compound  system  theory  remark  Bader charge of Si (ground state) [e]  Bader charge of Si (with the core hole, counting its charge) [e]  adsorbate's gain of Bader electrons with the core hole (which overstates the charge transfer)  range of the initial-state Si 2p3/2 shifts over the like atoms (highest less lowest) [eV]
fluorine-passivated Si(100)-2×1 surface with a single F on every dimer atom  Si atom (in H8NSi3; bonded to 3 H and N; one of 2 alike) of reacted trisilylamine (split into FH8NSi3 (with F from the slab, with no bond to the surface) and H (on Si)), 0.85 nm⁻² coverage  r²SCAN on r²SCAN+rVV10 geometries  other products may be lower  2.73  2.10  0.07  0.06